First-principles data

1. KPaN2 [R-3m]: HSE06 calculated E$_g$ (direct) 3.65 eV, calculated energy gap including spin-orbit interaction 2.97 eV, calculated smallest direct gap including spin–orbit coupling (SOC) 3.43 eV
2. Li7Ni5O12 [C2]: r2SCAN+U calculated E$_g$ (direct) 0.70 eV
3. Na2TlAlO4 [I-4]: HSE06 calculated E$_g$ (direct) 3.40 eV, calculated energy gap including spin-orbit interaction 3.06 eV, calculated smallest direct gap including spin–orbit coupling (SOC) 3.39 eV
4. Mo$_5$O$_{14}$ [P$\bar{1}$]: HSE06 calculated E$_g$ (direct) 0.49 eV
5. CsK2UF8 [I4/mmm]: HSE06 calculated E$_g$ (direct) 3.41 eV
6. VCaSi$_2$O$_6$ [C2/c]: HSE06 calculated E$_g$ (direct) 3.37 eV
7. C$_{14}$H$_6$Cl$_2$F$_4$N$_6$ [P2$_1$/c]: HSE06 calculated E$_g$ (direct) 2.66 eV, calculated energy gap including spin-orbit interaction 2.66 eV
8. SnUCl$_6$ [P$\bar{3}$1c]: HSE06 calculated E$_g$ (direct) 2.76 eV
9. FeCd$_2$I$_6$ [C2/m]: HSE06 calculated E$_g$ (direct) 2.99 eV, calculated energy gap including spin-orbit interaction 2.61 eV
10. Rb$_6$Te$_2$O$_9$ [C2/c]: HSE06 calculated E$_g$ (direct) 2.77 eV, calculated energy gap including spin-orbit interaction 2.77 eV, calculated smallest direct gap including spin–orbit coupling (SOC) 2.77 eV
11. MgZnS2 [Cm]: HSE06 calculated E$_g$ (direct) 3.84 eV, calculated energy gap including spin-orbit interaction 3.82 eV
12. LiGaUCl6 [P-31c]: HSE06 calculated E$_g$ (direct) 2.95 eV
13. NbCu$_3$O$_4$ [I$\bar{4}$2m]: HSE06 calculated E$_g$ (direct) 1.43 eV, calculated energy gap including spin-orbit interaction 1.35 eV, calculated smallest direct gap including spin–orbit coupling (SOC) 1.41 eV
14. Mg$_2$Ba$_2$As$_3$ [C2/m]: HSE06 calculated E$_g$ (direct) 0.95 eV, calculated energy gap including spin-orbit interaction 0.89 eV
15. Al$_3$Ca$_2$O$_6$F [P$\bar{1}$]: HSE06 calculated E$_g$ (direct) 6.32 eV, calculated energy gap including spin-orbit interaction 6.31 eV
16. OsCrLi$_4$O$_6$ [C2]: HSE06 calculated E$_g$ (direct) 2.91 eV